DFT results

* CeAmZr₂O₇ in Imma, no. 74: r2SCAN+U electron mass (along b) 10 m_e, electron mass (along a) 30 m_e, electron mass (along c) 37 m_e